Q: What does r2SCAN+rVV10 give for a ferroelectric Pca2_1 Hf0.5Zr0.5O2(001) film sandwiched between Ta-terminated TaN(111) electrodes under short-circuit conditions (8 cation planes thick, ordered alloy, rock-salt TaN strained to fit the film, abrupt single-domain model, polarization counted from cubic fluorite, with 1/2 O added and 1/2 H added for each outermost cation at its top interface, polarized away from the top interface, at the interface that the polarization points toward) (remark: not checked against measurements; an electrode reconstructed)?
A: The number of contacts per unit area between film Hf and electrode Ta atoms is 15.1 per nm², the shortest Hf(film)–Ta(electrode) distance is 2.89 angstrom and the average Hf(film)–Ta(electrode) contact distance is 3.33 angstrom.